| compound | symmetry | system | method | remark | result |
|---|---|---|---|---|---|
| hydroxylated hexagonal La2O3(0001) with a surface OH concentration of 10.0 × 10¹⁴ cm⁻² | - | C atom (bonded to H, O and 2 C) of intact adsorbed iPrOH, 0.83 nm⁻² coverage | HSE06 ΔSCF on r2SCAN+rVV10 geometries | its lab check passed, but had no case like this; one of several forms of this termination; the surface is metastable, as it has a lower form; a little less sure, as it converged slowly | C 1s core-level binding energy (CLBE, from the surface's pre-adsorption vacuum level, aligned to one measured peak) 290.90 eV |
| monoclinic Ga2O3 | - | N_O–Zn_Ga complex, charge +3, spin 1/2, on the Ga site with 4 O at a mean 1.84 Å and the O site with 3 Ga at a mean 1.91 Å, about Cs symmetry, nucleus: N with 2 O at 1.36 Å, part of the defect and with the most spin | HSE06 hybrid DFT | - | ¹⁴N Fermi contact hyperfine constant 39.2 MHz; dipolar hyperfine coupling T of ¹⁴N (A∥ = A_iso + 2T) 40.4 MHz; quadrupolar coupling constant CQ for nitrogen-14 4.61 MHz; quadrupolar asymmetry parameter ηQ 0.32; site spin magnetisation (Voronoi-cell integration) 0.658 electrons; l = 0 projected spin population in the atom's PAW sphere 0.022 electrons |
| elementary step Si2H6* → 2 SiH3* on a CoSi2(111) slab with Si termination and 6.3 CH2CHCH2/nm² precoverage | - | periodic surface cell of 1.12 square nanometres | harmonic transition-state theory on RPBE//rev-vdW-DF2 | the surface itself rearranges; the layer rearranges into a higher form than its reference, and a lower one may exist; the search may have missed a lower arrangement of the layer; no saddle, and the path may rise further | 300 °C reverse rate constant per site at unit coverages, log10(k/s⁻¹) 6.7 |
| ruthenium (0001) bearing a complete H adlayer in the fcc positions | - | C atom (bonded to 2 H and 2 C) of intact adsorbed (3-aminopropyl)triethoxysilane, 0.63 nm⁻² coverage | PBEsol ΔSCF on r2SCAN+rVV10 geometries | its lab check passed, but had no case like this; at best metastable, as a reacted form is lower; the hole is probably overscreened in this small cell | binding energy of the C 1s photoemission line (zero at the Fermi level, calibrated using one measured line) 285.29 eV |
| wurtzite GaN | P63mc | Rh on Ga's site, charge +1, spin 1/2, about C1 symmetry, nucleus: N with 3 Ga at 1.94 to 1.98 Å and 1 Rh at 2.00 Å, 2.0 Å from the atom with the most spin | DD-PBE0 on HSE06 geometries | - | ¹⁴N Fermi contact hyperfine constant 22.2 MHz; dipolar hyperfine coupling T of ¹⁴N (A∥ = A_iso + 2T) 8.78 MHz; quadrupolar coupling constant CQ for nitrogen-14 0.99 MHz; site spin magnetisation (Voronoi-cell integration) 0.164 electrons |
| tin substituted for tungsten at the (114)[1-10] symmetrical tilt grain boundary in C11b-structured WSi2 | - | W substitutional site, 1.1 Å off the boundary plane, 1 solute/0.82 nm² | r2SCAN meta-GGA | not checked against measurements | energy of the segregated solute minus that of the solute on a substitutional site in bulk WSi2 -2.29 eV |
| fluorinated m-HfO2(-111) at a coverage of 18.3 F atoms nm⁻² | - | surface Hf atom (bonded to 3 O and 4 F, and to N of the adsorbate; 2.2 Å below the adsorbate-free surface's top heavy atom) beside intact adsorbed N2H4, 0.76 nm⁻² coverage | r2SCAN on r2SCAN+rVV10 geometries | the surface is metastable, as it has a lower form; a bond of the surface opens | Bader charge on Hf in the ground state 2.70 e; final-state partial charge on Hf from Bader analysis, including the charge of the core hole 2.86 e |
| (101) surface of α-cristobalite SiO2 with a single-silanol density of 4.9 nm⁻² | - | C atom (in C8H19HfN2; bonded to 2 H, N and C; one of 3 alike) of the adsorbed product of the step O-Hf(NEt2)3* → O-Hf(NEt2)(NEtCHMe)* + HNEt2 (earlier: Hf(NEt2)4 binds at O-H and loses NEt2 as HNEt2), 0.61 nm⁻² coverage | PBEsol ΔSCF on r2SCAN+rVV10 geometries | not checked against measurements; the product may have lower forms | core-level C 1s binding-energy shift (relative to C bonded to 2 H, N and C in gaseous Hf(NEt2)4, a mean over 8 such atoms) -0.07 eV |
| a single Y adatom on Cu(111) | - | - | transition-state theory on PBEsol with r2SCAN+rVV10's prefactor | the same calculation in r2SCAN+rVV10 missed its lab check on barriers; only a scale, as the barrier is under 3 kT | rate constant k_hop(25 °C) per path, easiest direction 6.5e+11 s⁻¹; rate constant k_hop(100 °C) per path, easiest direction 7.6e+11 s⁻¹; rate constant k_hop(250 °C) per path, easiest direction 9e+11 s⁻¹; rate constant k_hop(400 °C) per path, easiest direction 1e+12 s⁻¹ |
| cubic GaP | - | Hf_Ga, charge 0, spin 1/2, about D2 symmetry, nucleus: P with 4 Ga at 2.35 to 2.36 Å, 5.97 Å from the atom with the most spin, mean of 4 alike | PBEsol on HSE06 geometries | - | site spin magnetisation (Voronoi-cell integration) 0.004 electrons |
| *N2O → *NO + *N on CO*-precovered Mo(110), 10.7 CO* nm⁻² | - | periodic surface cell of 1.12 square nanometres | optB88-vdW//rev-vdW-DF2 | the same calculation in rev-vdW-DF2 missed its lab check on clean surfaces' barriers; the barrier may be too high, as the path starts above the reactants' lowest state; the clean surface's value is doubtful | ΔETS relative to the clean surface (gas-phase reference for both) 1.77 eV |
| WC | P-6m2, No. 187 | WC prototype, tensile loading in the [0001] direction at fixed hydrostatic pressure P = 4 GPa, other stresses relaxed, stress and strain referenced to equilibrium at P | RPBE | - | true stress at 1% tensile strain 8.59 GPa; true stress at 2.5% tensile strain 20.7 GPa; true stress at 5% tensile strain 38.8 GPa; true stress at 7.5% tensile strain 54.1 GPa; true stress at 10% tensile strain 67.3 GPa; true stress at 12.5% tensile strain 78.5 GPa |
| amorphous In-Ga-Zn oxide (In:Ga:Zn = 1:3:2) | - | O atom (bonded to 1 Ga and 2 Zn; 2.31 Å from the defect) at an O vacancy with one H 2.6 Å away (charge -1; as H on metal; the missing O was bonded to 1 Ga and 3 Zn; the metals nearest to the vacant site are Ga at 1.5 Å, Zn at 1.7 Å, Zn at 1.8 Å, Zn at 3.0 Å and Ga at 3.3 Å) | LAK on r2SCAN geometries | such values missed their lab check; a learned potential made the glass; metals trap two of the electrons, and in HSE06 such forms are almost never as stable as charge +1 | ¹⁷O QCC (C_Q) 4.25 MHz |
| zinc-blende GaAs | - | C_As–Te_As complex, charge state 0, Cs symmetry | RPBE at r2SCAN's lattice | - | mean C–Ga distance over 4 neighbors of the defect C atom in a 64-site cell with one k-point 2.043 Å |
| TaN | P-6m2, No. 187 | sodium diffusion by exchange with a vacancy, substitutional on the Ta site, paired with V_Ta | r2SCAN meta-GGA | this method missed its lab check; a structure wasn't relaxed in its final electronic state | activation energy for diffusion with a frozen-in vacancy concentration 2.37 eV |
| 3C-SiC | F-43m, No. 216 | Pt_Si, total magnetic moment 0 μB for q = +2 and 1 μB for q = +1 | DD-r2SCAN | the same atoms are lower as another defect; the carrier changes its orbital on the way; from an extrapolated curve; such barriers missed their lab check, and real ones can be far lower | classical activation energy for electron capture at charge +2, from the CC diagram 1.95 eV |
| TiAlN2 | I41/amd | Os migration by the interstitial mechanism, an ordered alloy | optB86b-vdW on r2SCAN geometries | not checked against measurements | migration energy along [100] 1.91 eV; migration barrier in all three dimensions 1.99 eV; formation energy of the highest transition state for Os migration, referenced to bulk Os 12.09 eV |
| wurtzite AlN | - | Sc_Al–v_Al complex, charge -1, spin 1, about Cs symmetry, nucleus: Sc with 5 N at 1.96 to 2.73 Å, part of the defect, 4.32 Å from the atom with the most spin | DD-PBE0 on HSE06 geometries | - | site spin magnetisation (Voronoi-cell integration) 0.004 electrons |
| N dangling bond bonded to two Si, close to the interface of Si3N4 on polar GaN faces | - | 2.7 Å into the amorphous Si3N4 from interface 1, the Ga face, (0001), of GaN against Si3N4, total charge 0, reaction: N-H + H′2 → N-H′ + HH′ | HSE06 + transition-state theory with a kT/h prefactor | one path at one site in one model; more than one step, with one saddle converged; only one step of a longer route, starting from an intermediate; not checked against measurements | order of magnitude, log10(k/s⁻¹), of the forward rate with zero-point vibrational energy correction at 125 °C -3.0; order of magnitude, log10(k/s⁻¹), of the forward rate with zero-point vibrational energy correction at 400 °C 3.7; log10 of the backward rate constant in s⁻¹, including ZPE correction, at 125 °C -3.0; log10 of the backward rate constant in s⁻¹, including ZPE correction, at 400 °C 3.8 |
| amorphous HfO2 on amorphous InGa3Zn2O8 | - | O atom (bonded to 2 Ga at 1.86 to 1.93 Å and 1 Hf at 2.09 Å; 2.9 Å from the defect's centre; 0.7 Å into the amorphous InGa3Zn2O8 from the interface) at a Ga vacancy with added 2 H (charge -1; 2.9 Å into the amorphous InGa3Zn2O8 from the interface) in a stack | r2SCAN ΔSCF on HSE06 geometries | atoms' shifts narrowly missed their lab check; one small model of the interface; includes a wider rearrangement of the stack | O 1s core-level shift with respect to the mean binding energy in the interior of a-InGa3Zn2O8 without the defect -0.05 eV |
| amorphous ternary oxide containing indium and gallium in a mole ratio of 1 to 2 | - | O atom (bonded to 2 In and 2 Ga; 2.29 Å from the defect) at an O vacancy holding one H (charge -1; as H on metal; the missing O was bonded to 1 In and 3 Ga; nearest metals Ga at 1.7 Å, Ga at 1.9 Å, Ga at 2.2 Å, In at 2.5 Å and Ga at 3.4 Å) | LAK on r2SCAN geometries | such values missed their lab check; a learned potential made the glass; it may ionize in a larger cell; metals trap two of the electrons, and in HSE06 such forms are almost never as stable as charge +1 | ¹⁷O QCC (C_Q) 2.25 MHz |
| SiO2 on Si0.75Ge0.25(110) strained to Si | - | Si dangling bond (backed by three Si, a centre of the Pb family) near the interface, 0.7 Å into the Si0.75Ge0.25 from interface 2, total charge -1, reaction: Si-H → H in one of that atom's back bonds | r2SCAN meta-GGA | one path at one site in one model; the end is hardly a minimum; a carrier stays in the bands, so the reacting atoms have another charge; only H's modes are counted, with one too many at the saddle; the same calculation in HSE06 missed its lab check | ZPE correction to the forward barrier (H) -0.020 eV; zero-point energy of the transition state minus that of the reactant state, with deuterium -0.014 eV; zero-point contribution to the barrier of the back reaction with hydrogen 0.002 eV; zero-point vibrational energy correction to the reverse activation barrier, deuterium isotope 0.002 eV; ΔE_ZPE (reaction, H) -0.023 eV; difference in zero-point energy between products and reactants, with deuterium -0.016 eV |
| aqueous reaction HOOCCOOH + Ti(OH)3(OTi(OH)3) → Ti(OH)3(OC(O)(C(O)(OH))) + Ti(OH)4 | - | 1 molar in pure water, molecules treated as undissociated, explicit solvent omitted | LC-ωPBE-D3(BJ)/SMD//B3LYP-D4 | checked against only a few measurements | free energy of reaction ΔGr (T = 25 °C) 7.5 kJ/mol |
| SiO2 layer on Si0.5Ge0.5(001) strained to match silicon in-plane | - | Si dangling bond (backed by two Si and one Ge, a model of the Pb1 centre) near the interface, 1.0 Å into the Si0.5Ge0.5 from interface 1, total charge 0, reaction: Si-H → H in one of that atom's back bonds | HISS | one path at one site in one model; the end is hardly a minimum; the same calculation in HSE06 missed its lab check | ETS − EFS 0.08 eV; energy change of the reaction (products minus reactants) 2.01 eV |
| α-Al2O3 | R-3c | Ga on Al's site next to interstitial H, in its lowest form at each charge | r2SCAN meta-GGA | not checked against measurements | relaxation volume in charge state -1 with the Fermi level at the valence band maximum 7.9 Å^3; trace of the relaxation volume tensor for q = -1, EF at the CBM 0.0 Å^3; strain derivative of the defect formation energy, dE_f/dε, for biaxial tension in the (001) plane, q = -1, EF at the VBM -432 meV/%; formation energy strain slope, uniaxial tension ∥ [100], q = -1, EF − E_VBM = 0 -152 meV/% |
| clean (100) surface of MgO | - | ligand transfer O* + SiF4 → O-SiF3* + F*, which hands F to a top Mg atom (originally bonded to 5 O), in-plane supercell area: 1.41 nm2 | ωB97M-V//r2SCAN+rVV10 | not checked against measurements; a halogen has also taken the site of a surface O | reaction energy relative to the separated reactants, at the most favorable site found -1.48 eV |
| homogeneous gas reaction in which Mo(CH3)3Cl2 and Al(CH3)3 swap ligands to yield Mo(CH3)4Cl and Al(CH3)2Cl | - | - | ωB97X-D3(BJ) | - | distance between the newly bonded Mo and C atoms in the first product 2.11 Å; Mayer's bond order for the new molybdenum-carbon bond in the first-listed product 1.08; q_Mo (Hirshfeld, product 1) 0.67 e; newly formed Al–Cl bond distance in product 2 2.11 Å; Mayer bond order of the new Al-Cl bond in the second product 1.14; Al Hirshfeld charge (product 2) 0.58 e |
| a-Ru36Ta54C10 | - | from a melt-quench simulation | GGA-PBEsol | a learned potential made the glass | representative C-to-nearest-C distance 3.32 Å; typical C-to-nearest-Ru distance 2.18 Å; typical C-to-nearest-Ta distance 2.12 Å; representative Ru-to-nearest-Ru distance 2.67 Å; typical Ru-to-nearest-Ta distance 2.54 Å; representative Ta-to-nearest-Ta distance 2.83 Å |
| clean (110) surface of tantalum | - | surface Ta atom (bonded to 10 Ta, and to O of the adsorbate; level with the adsorbate-free surface's top heavy atom; one of 4 alike) beside intact adsorbed Mo(CO)6, 0.81 nm⁻² coverage | PBEsol ΔSCF on r2SCAN+rVV10 geometries | its lab check passed, but had no case like this | binding energy of the Ta 4f7/2 photoemission line (zero at the Fermi level, calibrated using one measured line) 22.15 eV; Ta 4f7/2 binding energy shift relative to the substrate peak 0.58 eV |
| borosilicate glass with a 4:15 molar ratio of boron to silicon (model composition Si30B8O72) | - | one H2O molecule, at the minimum-energy site of one simulation cell, centre 2.54 Å from the closest atom of the guest-free glass, closest contact H···O = 2.02 Å | rev-vdW-DF2 on r2SCAN+rVV10 geometries | not checked against measurements; the glass is a bond-switching model | energy of solution from the gas phase (negative if energetically favourable) -0.51 eV |
| O added to a regular As-As bond near the interface of Al2O3 on the As-terminated (001) face of In0.5Ga0.5As | - | distance from interface 1 1.2 Å, within In0.5Ga0.5As, upper (001) face ending in As and adjoining Al2O3 | HISS | one site in one model; one charge is only metastable; the passivant doesn't stay bonded at the defect; a nearby site is lower; a lower state of another sort isn't counted; includes a wider rearrangement of the stack; the same calculation in HSE06 missed its lab check | energy of the 0/-1 transition level relative to the valence-band edge of In0.5Ga0.5As 1.56 eV |
| HfZrO4 | Pc, No. 7 | W_Hf–O_i complex, polar orthorhombic phase, Hf and Zr in alternate (001) planes, charge -1, spin 1/2, about C1 symmetry, nucleus: O with 1 W at 2.10 Å, 2 Zr at 2.22 to 2.38 Å and 1 Hf at 2.31 Å, 2.1 Å from the atom with the most spin | DD-PBE0 on HSE06 geometries | the sign means little, as η is near 1 | ¹⁷O NQCC 1.60 MHz |